Calculated properties

Within r²SCAN+rVV10, atomic N adsorbed on amorphous SiO2 with 4.1 F per nm² (coverage 0.69 per nm²) (remark: distant slab atoms move, so it may depend on the cell's size; one small patch, and a learned potential made the glass; the surface is metastable, as it has a lower form; a bond of the surface opens) is found to have a surface deformation energy of 3.76 eV, a ΔE$_{int}$ of the deformed adsorbate and slab of -4.53 eV, an E$_{c}$^nl contribution to E$_{ads}$ of -0.09 eV, a ΔZPE of adsorption of 0.10 eV and a harmonic wavenumber of the highest-frequency adsorbate mode of 1137 cm-1. pyridine adsorbed on hydroxylated monoclinic HfO2(001), with 7.6 bridging OH per nm² (coverage 0.95 per nm², intact) was studied in r²SCAN+rVV10, where its surface deformation energy equals 0.46 eV, its adsorbate contribution to the deformation energy equals 0.02 eV, its ΔE$_{int}$ of the deformed adsorbate and slab equals -1.61 eV and its E$_{c}$^nl contribution to E$_{ads}$ equals -0.41 eV. Within r²SCAN+rVV10, AlHMe2 adsorbed on Si(100)-(2×1), with one Cl on each dimer atom (coverage 0.85 per nm², intact) (remark: at best metastable, as a reacted form is lower in r2SCAN+rVV10) is found to have a surface deformation energy of 0.25 eV, an adsorbate contribution to the deformation energy of 0.07 eV, a ΔE$_{int}$ of the deformed adsorbate and slab of -0.75 eV and an E$_{c}$^nl contribution to E$_{ads}$ of -0.29 eV. Within r²SCAN+rVV10, Zr(MeCp)2Me(OMe) adsorbed on hydroxylated α-Al2O3(0001), with 15.3 bridging OH per nm² (coverage 0.73 per nm², intact) is found to have a surface deformation energy of 0.03 eV, an adsorbate contribution to the deformation energy of 0.12 eV, a ΔE$_{int}$ of the deformed adsorbate and slab of -1.14 eV and an E$_{c}$^nl contribution to E$_{ads}$ of -0.67 eV.